Crystal, Symmetry, Functional, Result
SrHfVO5, C2/c, r2SCAN+U, avg. Bader vol. (Sr) 17.1 Å^3; avg. Bader vol. (Hf) 10.0 Å^3; avg. Bader vol. (V) 8.6 Å^3; avg. Bader vol. (O) 15.5 Å^3
Sr3AgGa2, Cmmm, DFT-r2SCAN, avg. Bader vol. (Sr) 21.2 Å^3; avg. Bader vol. (Ag) 37.1 Å^3; avg. Bader vol. (Ga) 37.5 Å^3
K3InP2, Ibam, r2SCAN+rVV10, avg. Bader vol. (K) 24.6 Å^3; avg. Bader vol. (In) 20.9 Å^3; avg. Bader vol. (P) 45.0 Å^3
CaFe2I8, C2/m, r2SCAN+U+rVV10, avg. Bader vol. (Ca) 14.5 Å^3; avg. Bader vol. (Fe) 14.1 Å^3; avg. Bader vol. (I) 50.3 Å^3
Fe2GeI8, C2/m, r2SCAN+U+rVV10, avg. Bader vol. (Fe) 14.1 Å^3; avg. Bader vol. (Ge) 19.2 Å^3; avg. Bader vol. (I) 47.5 Å^3
TmFe4Al8, I4/mmm, DFT-r2SCAN, avg. Bader vol. (Tm) 15.2 Å^3; avg. Bader vol. (Fe) 20.5 Å^3; avg. Bader vol. (Al) 11.3 Å^3
Ba2MgAsP, Cmc21, r2SCAN+rVV10, avg. Bader vol. (Ba) 29.5 Å^3; avg. Bader vol. (Mg) 7.6 Å^3; avg. Bader vol. (As) 48.8 Å^3; avg. Bader vol. (P) 40.5 Å^3
W2Mo3, I4/mmm, DFT-r2SCAN, avg. Bader vol. (W) 16.6 Å^3; avg. Bader vol. (Mo) 15.2 Å^3
K2ThBr4Cl2, C2/m, r2SCAN+rVV10, avg. Bader vol. (K) 23.8 Å^3; avg. Bader vol. (Th) 20.5 Å^3; avg. Bader vol. (Br) 41.6 Å^3; avg. Bader vol. (Cl) 36.0 Å^3
CoGaF5, C2/c, r2SCAN+U, avg. Bader vol. (Co) 9.5 Å^3; avg. Bader vol. (Ga) 6.4 Å^3; avg. Bader vol. (F) 13.7 Å^3
AgCu(SO4)2, R-3, r2SCAN+U, avg. Bader vol. (Ag) 18.9 Å^3; avg. Bader vol. (Cu) 7.7 Å^3; avg. Bader vol. (S) 3.4 Å^3; avg. Bader vol. (O) 12.9 Å^3
Ta6NbW, Cmmm, DFT-r2SCAN, avg. Bader vol. (Ta) 17.4 Å^3; avg. Bader vol. (Nb) 16.5 Å^3; avg. Bader vol. (W) 20.8 Å^3
Hf2NiZn3, Pmm2, DFT-r2SCAN, avg. Bader vol. (Hf) 14.8 Å^3; avg. Bader vol. (Ni) 16.3 Å^3; avg. Bader vol. (Zn) 16.6 Å^3
V2Ru5Ir, Amm2, DFT-r2SCAN, avg. Bader vol. (V) 8.9 Å^3; avg. Bader vol. (Ru) 14.7 Å^3; avg. Bader vol. (Ir) 16.9 Å^3
TbPtIn, P-62m, DFT-r2SCAN, avg. Bader vol. (Tb) 17.0 Å^3; avg. Bader vol. (Pt) 27.1 Å^3; avg. Bader vol. (In) 21.1 Å^3
PbMnCl5, C2/c, r2SCAN+U+rVV10, avg. Bader vol. (Pb) 24.5 Å^3; avg. Bader vol. (Mn) 9.7 Å^3; avg. Bader vol. (Cl) 29.2 Å^3
Cs3BaGe2Br9, P-3m1, r2SCAN+rVV10, avg. Bader vol. (Cs) 42.8 Å^3; avg. Bader vol. (Ba) 26.8 Å^3; avg. Bader vol. (Ge) 16.9 Å^3; avg. Bader vol. (Br) 41.4 Å^3
LaNiRhGa, R3m, DFT-r2SCAN, avg. Bader vol. (La) 22.6 Å^3; avg. Bader vol. (Ni) 16.1 Å^3; avg. Bader vol. (Rh) 21.4 Å^3; avg. Bader vol. (Ga) 16.6 Å^3
Ba2AgAu2, P4/mbm, DFT-r2SCAN, avg. Bader vol. (Ba) 27.8 Å^3; avg. Bader vol. (Ag) 34.5 Å^3; avg. Bader vol. (Au) 32.7 Å^3
SrAg3Ni4O12, Im-3, r2SCAN+U, avg. Bader vol. (Ag) 12.5 Å^3; avg. Bader vol. (Sr) 13.7 Å^3; avg. Bader vol. (Ni) 7.3 Å^3; avg. Bader vol. (O) 10.2 Å^3
CaLaZnSn, F-43m, DFT-r2SCAN, avg. Bader vol. (Ca) 15.3 Å^3; avg. Bader vol. (La) 25.7 Å^3; avg. Bader vol. (Zn) 29.1 Å^3; avg. Bader vol. (Sn) 41.1 Å^3
NaAgF4, I4/mcm, DFT-r2SCAN, avg. Bader vol. (Na) 8.0 Å^3; avg. Bader vol. (Ag) 13.8 Å^3; avg. Bader vol. (F) 14.2 Å^3
Rb2Pb3I8, C2/m, r2SCAN+rVV10, avg. Bader vol. (Rb) 29.9 Å^3; avg. Bader vol. (Pb) 26.9 Å^3; avg. Bader vol. (I) 54.8 Å^3
Y8Ir, P-62m, DFT-r2SCAN, avg. Bader vol. (Y) 29.4 Å^3; avg. Bader vol. (Ir) 37.0 Å^3
Sr3Pt3Sn, Cmcm, DFT-r2SCAN, avg. Bader vol. (Sr) 19.9 Å^3; avg. Bader vol. (Pt) 31.1 Å^3; avg. Bader vol. (Sn) 28.5 Å^3
Zr6PdIn2, P-62m, DFT-r2SCAN, avg. Bader vol. (Zr) 19.3 Å^3; avg. Bader vol. (Pd) 26.3 Å^3; avg. Bader vol. (In) 28.9 Å^3
Cs3KCr2Br9, P-3m1, r2SCAN+U+rVV10, avg. Bader vol. (Cs) 39.0 Å^3; avg. Bader vol. (K) 18.9 Å^3; avg. Bader vol. (Cr) 11.3 Å^3; avg. Bader vol. (Br) 37.2 Å^3
LaPt, Cmcm, DFT-r2SCAN, avg. Bader vol. (La) 21.7 Å^3; avg. Bader vol. (Pt) 28.9 Å^3
CaMn3Br8, R-3m, r2SCAN+U+rVV10, avg. Bader vol. (Ca) 13.1 Å^3; avg. Bader vol. (Mn) 12.4 Å^3; avg. Bader vol. (Br) 35.8 Å^3
LaAu2In4, Pnma, DFT-r2SCAN, avg. Bader vol. (La) 23.5 Å^3; avg. Bader vol. (Au) 26.3 Å^3; avg. Bader vol. (In) 22.0 Å^3
Sr2Pt2Sn, C2/c, DFT-r2SCAN, avg. Bader vol. (Sr) 19.2 Å^3; avg. Bader vol. (Pt) 29.2 Å^3; avg. Bader vol. (Sn) 28.5 Å^3
V3RuRh6, P21/m, DFT-r2SCAN, avg. Bader vol. (V) 9.5 Å^3; avg. Bader vol. (Ru) 14.0 Å^3; avg. Bader vol. (Rh) 15.4 Å^3